First-principles data

According to DFT (PBE), LaPb2TaO6 (lanthanum lead tantalum oxide) (P4/mmm) has a density of 8.329 g/cm³, a mean distance to the nearest neighbour of 2.263 Å, a lattice constant a of 4.363 Å, a lattice constant c of 8.694 Å and a mean distance from the La site to its 6 nearest neighbours of 2.265 Å.

At the DFT (PBEsol) level, Ni6MoSi6 (nickel molybdenum silicide) (P6/mmm) (remark: doubtful) shows a density of states within about 0.4 eV of the Fermi level of 0.428 states/eV per atom.

At the DFT-LDA level, Pt3In2 (P63/mmc) (-2.25% uniaxial strain along [0001]) shows a density of states within about 0.4 eV of the Fermi level of 0.199 states/eV per atom.

According to r2SCAN meta-GGA, ScN (scandium nitride) (Fm-3m) (at the lattice parameters of InN) has a calculated smallest direct gap of 1.448 eV. Measurements on unstrained ScN (rock-salt, Fm-3m) find a smallest direct gap of 2.1 eV.

According to MACE-MPA-0 (machine-learned potential), In2GeSiO7 (Cm) has a volume of 12.9 Å³ per atom.

At the DFT-LDA level, TiNbCN (R3m) (remark: doubtful: it includes the strain energy of another functional's geometry) shows a formation energy of -1.32 eV per atom.

According to DFT (PBEsol), Sn2PbSi (R3m) (on the lattice of Sn2GeSi) (remark: doubtful) has a density of states within about 0.2 eV of the Fermi level of 0.094 states/eV per atom.

At the DFT (PBEsol) level, Ni4GeSi3 (P21) (under 2 GPa pressure) shows a longest distance from Ge to its first shell of neighbours of 2.710 Å and a change in volume of -1.104 %.